DFT results

Q: What does DFT-r2SCAN give for an O atom (bonded to 2 In and 2 Zn; 3.96 Å from the defect) at interstitial H (charge +1; as a hydroxyl; nearest metals In at 2.6 Å, In at 2.6 Å, Ga at 2.8 Å, Zn at 3.1 Å and In at 3.1 Å) in low-density a-InGaZnO4 (ρ = 5.53 g/cm³) (remark: such values missed their lab check; a learned potential made the glass; includes a lasting rearrangement of the glass)?
A: The electric quadrupole coupling constant C_Q of the O-17 nucleus is 2.14 MHz and the ηQ is 0.69.

Task: estimate the LAK on r²SCAN geometries result for an O atom (bonded to 4 Ga; 3.62 Å from the defect) at interstitial H (charge -1; as H on metal; nearest metals Ga at 1.6 Å, Ga at 2.8 Å, Ga at 2.9 Å, Ga at 3.0 Å and Ga at 3.2 Å) in amorphous-phase Ga2O3 (remark: such values missed their lab check; a learned potential made the glass; usually not the lowest form at this charge).
Answer: electric quadrupole coupling constant C_Q of the O-17 nucleus -2.39 MHz

Task: estimate the DFT-r2SCAN result for an O atom (bonded to 1 In and 2 Ga at 1.85 to 2.14 Å) (the higher in coupling of 2 such) in amorphous multicomponent oxide with In, Ga and Zn cations in a mole ratio of 1:3:2 (quenched structure 7, no defects) (remark: such values missed their lab check; a learned potential made the glass).
Answer: electric quadrupole coupling constant C_Q of the O-17 nucleus 5.73 MHz and ηQ 0.19

Q: What does HSE06 on r²SCAN geometries give for an O atom (neighbours Zn at 1.96 Å (which has 3 O), Zn at 1.97 Å (4 O), In at 2.11 Å (5 O), In at 2.16 Å (5 O); 2.71 Å from the defect) at an O vacancy (charge 0; the missing O was bonded to 2 In and 2 Zn; nearest metals Zn at 1.7 Å, In at 1.8 Å, In at 2.0 Å, Zn at 2.4 Å and Zn at 3.1 Å) in amorphous multicomponent oxide with In, Ga and Zn cations in a mole ratio of 5:1:6 (remark: such values missed their lab check; a learned potential made the glass)?
A: The electric quadrupole coupling constant C_Q of the O-17 nucleus is 2.07 MHz and the ηQ is 0.73.

Task: estimate the DFT-r2SCAN result for an O atom (bonded to 2 In, 1 Ga and 1 Zn; 2.90 Å from the defect) at an O vacancy (charge +2; the missing O was bonded to 2 In, 1 Ga and 1 Zn; nearest metals Zn at 2.1 Å, In at 2.4 Å, Ga at 2.5 Å, In at 2.7 Å and Zn at 3.3 Å) in amorphous multicomponent oxide with In, Ga and Zn cations in a mole ratio of 3:1:1 (remark: such values missed their lab check; a learned potential made the glass; includes a lasting rearrangement of the glass).
Answer: electric quadrupole coupling constant C_Q of the O-17 nucleus 3.37 MHz and ηQ 0.39

Q: What does LAK on r²SCAN geometries give for an O atom (bonded to 1 In, 1 Ga and 1 Zn; 3.74 Å from the defect) at interstitial H (charge -1; as a hydroxyl; nearest metals Ga at 2.3 Å, Zn at 2.4 Å, Zn at 2.5 Å, Ga at 2.6 Å and In at 2.8 Å) in amorphous In-Ga-Zn oxide (In:Ga:Zn = 1:1:2) (remark: such values missed their lab check; a learned potential made the glass; metals trap two of the electrons, and in HSE06 such forms are almost never as stable as charge +1; includes a lasting rearrangement of the glass)?
A: The electric quadrupole coupling constant C_Q of the O-17 nucleus is 5.59 MHz.

Task: estimate the HSE06 on r²SCAN geometries result for an O atom (bonded to 2 In and 2 Zn; 3.54 Å from the defect) at an O vacancy (charge +2; the missing O was bonded to 3 In; nearest metals In at 2.1 Å, In at 2.2 Å, In at 2.6 Å, In at 2.7 Å and Zn at 3.6 Å) in amorphous In-Ga-Zn oxide (In:Ga:Zn = 3:1:2) (remark: such values missed their lab check; a learned potential made the glass).
Answer: electric quadrupole coupling constant C_Q of the O-17 nucleus -2.06 MHz